compound  symmetry  system  method  theoretical bandgap [eV]
Al2NP  P-4m2  on the lattice of Ga2NP  HSE06 hybrid DFT  0.00